DFT results

compound, system, functional, remark, log10 of the rate constant for desorption in s⁻¹ at 200 °C, log10 of the rate constant for desorption in s⁻¹ at 300 °C, log10 of the rate constant for desorption in s⁻¹ at 400 °C
SiHI3(ads) on NbSi2(10-12) with Si termination, -, detailed balance with unit sticking on r2SCAN+rVV10//rev-vdW-DF2, "the same calculation in rev-vdW-DF2 missed its lab check on binding energies; an adsorbate has partly split; some starts fell apart, so it may be short-lived", -0.2, 2.7, 4.8
HCN adsorbate on Cu(111), -, detailed balance with unit sticking on optB88-vdW//rev-vdW-DF2, the same calculation in rev-vdW-DF2 missed its lab check on binding energies, 11.5, 12.0, 12.4
RuF3(ads) on RuAl(100) with Al termination, -, detailed balance with unit sticking on RPBE//rev-vdW-DF2, "the same calculation in rev-vdW-DF2 missed its lab check on binding energies; some starts fell apart, so it may be short-lived", -39.6, -29.4, -22.3
SiF3CH3 adspecies on the Si-terminated (011) surface of PtSi (cell axes b < a < c), -, detailed balance with unit sticking on optB88-vdW//rev-vdW-DF2, the same calculation in rev-vdW-DF2 missed its lab check on binding energies, 11.8, 12.4, 12.7
AlCl2F/CoAl(110) with mixed Al/Co termination, -, detailed balance with unit sticking on r2SCAN+rVV10//rev-vdW-DF2, "the same calculation in rev-vdW-DF2 missed its lab check on binding energies; some starts fell apart, so it may be short-lived; the slab's lower magnetic state isn't used", -6.4, -2.4, 0.5
"adsorbed 1,3-C6H8 (cyclohexadiene) on Ir(111)", "chd: 1,3-cyclohexadiene", detailed balance with unit sticking on RPBE//rev-vdW-DF2, the same calculation in rev-vdW-DF2 missed its lab check on binding energies, 10.5, 11.9, 12.9
Al-terminated γ-TiAl(110) surface with adsorbed Al(N(CH3)2)Cl2, -, detailed balance with unit sticking on rev-vdW-DF2, this method missed its lab check on binding energies, -7.0, -2.7, 0.4
SiI3OC(CH3)(CHC(CH3)(O)) adsorbed on Si-terminated IrSi(011) (axes b < a < c), -, detailed balance with unit sticking on optB88-vdW//rev-vdW-DF2, "the same calculation in rev-vdW-DF2 missed its lab check on binding energies; a lower, chelated state may have been missed", -7.6, -2.8, 0.5
RuOF2 adsorbate on Ru(0001), -, detailed balance with unit sticking on r2SCAN+rVV10//rev-vdW-DF2, "the same calculation in rev-vdW-DF2 missed its lab check on binding energies; may be bound too weakly, as this method favours another spin; some starts fell apart, so it may be short-lived", -30.9, -22.4, -16.5
SiCl2 adsorbed on Rh(211), -, detailed balance with unit sticking on r2SCAN+rVV10//rev-vdW-DF2, "the same calculation in rev-vdW-DF2 missed its lab check on binding energies; some starts fell apart, so it may be short-lived; the slab's lower magnetic state isn't used", -30.2, -22.0, -16.3
Al(EtCp)Cl2 adsorbed on Al/Ir-terminated IrAl(110), -, detailed balance with unit sticking on optB88-vdW//rev-vdW-DF2, the same calculation in rev-vdW-DF2 missed its lab check on binding energies, -11.7, -6.3, -2.5
AlH(CH3)I/Al3Sc(111) with mixed Al/Sc termination, -, detailed balance with unit sticking on r2SCAN+rVV10//rev-vdW-DF2, "the same calculation in rev-vdW-DF2 missed its lab check on binding energies; some starts fell apart, so it may be short-lived", -4.0, -0.3, 2.2
F(ads) as an atomic adsorbate on Si-terminated CoSi2(111), -, detailed balance with unit sticking on rev-vdW-DF2, this method missed its lab check on binding energies, -38.0, -28.8, -22.4
AlHCl2 adsorbate on Mo(110), -, detailed balance with unit sticking on rev-vdW-DF2, "this method missed its lab check on binding energies; some starts fell apart, so it may be short-lived", -10.3, -5.7, -2.4
single-atom I adsorbate on the Si termination of tetragonal WSi2(112), -, detailed balance with unit sticking on RPBE//rev-vdW-DF2, the same calculation in rev-vdW-DF2 missed its lab check on binding energies, -10.7, -6.4, -3.4
Ni(CH2CHCH2)2/NiSi(111) with mixed Ni/Si termination, -, detailed balance with unit sticking on r2SCAN+rVV10//rev-vdW-DF2, the same calculation in rev-vdW-DF2 missed its lab check on binding energies, -18.9, -12.5, -7.9